SrMgAgSn2 (I-4m2), +1.5% uniaxial strain along [001] by HSE → theoretical band gap 0.0 eV